{"formula": "ZrTiSe2Te2", "sg": "Pm, monoclinic", "xc": "PET-MAD-S 1.6 (machine-learned potential)", "remark": "doubtful: it includes the strain energy of another functional's geometry", "formation energy from the elements [eV/atom]": -1.15}
{"formula": "Fe4AsP", "sg": "P4mm, tetragonal", "xc": "MACE-MPA-0 (machine-learned potential)", "remark": "not the ground state", "formation energy from the elements [eV/atom]": -0.19}